rock-salt lead telluride (space group Fm3̄m, cubic), P at the Te position (P(Te)), 1 in 16 / DFT (PBE) (remark: doubtful) / substitution energy 1.58 eV
hexagonal Ga₂SeS (space group P6̄m2, hexagonal), Si at the Ga position (Si(Ga)) (next to 1 Ga and 3 Se), 1 in 16 / PBE+D3(BJ) / substitution energy 1.65 eV
SrPdPtAs2 (space group Cmme), Zn substituting for Pt, 1 in 6 / SevenNet-l3i5 (machine-learned potential) / substitution energy 0.90 eV
orthorhombic WReO₆ (space group Pmma, orthorhombic), Cl at the O position (Cl(O)) (site 5 of 5), 1 in 24 / DFT (PBEsol) (remark: doubtful) / substitution energy 1.81 eV
Mg3CdZn2O6 (space group P3m1), Bi substituting for Mg (site 3 of 3), 1 in 9 / DFT (PBE) / substitution energy 4.84 eV
antiperovskite Na₃OCl, Br at the Cl position (Br(Cl)), 1 in 8 / PET-OMat-S (machine-learned potential) / substitution energy 0.42 eV
orthorhombic TiNiSi₂ (space group Pmm2, orthorhombic), Zn at the Si position (Zn(Si)) (site 1 of 2), 1 in 16 / PET-MAD-S 1.6 (machine-learned potential) / substitution energy 0.15 eV
hexagonal MgGa₃ (space group P6₃/mmc, hexagonal), Cd at the Mg position (Cd(Mg)), 1 in 6 / SCAN (remark: doubtful: it includes the strain energy of another functional's geometry) / substitution energy 1.05 eV
WMoGe2Si2 (space group P4mm), V substituting for W, 1 in 4 / AM05 (remark: doubtful: it includes the strain energy of another functional's geometry) / substitution energy -0.56 eV
trigonal AlB₂P₃ (space group P3m1, trigonal), Pb at the Al position (Pb(Al)), 1 in 4 / PBE+D3 (remark: doubtful: it includes the strain energy of another functional's geometry) / substitution energy 2.80 eV
fluorite-type cobalt disilicide, Cu at the Co position (Cu(Co)), 1 in 8 / DFT-LDA / substitution energy 1.54 eV
WMoO6 (space group Cmcm), V substituting for W, 1 in 4 / PET-MAD-S 1.6 (machine-learned potential) / substitution energy 1.57 eV